{"compound": "Ca4N2HBr", "space_group": "R-3m", "method": "TASK", "conduction-band effective mass [m₀]": 0.82}
{"compound": "pyrite TiO2", "method": "vdW-DF", "conduction-band effective mass [m₀]": 0.81, "observed": "TiO2 (anatase, I41/amd): electron mass = 1 m_e (approximate)"}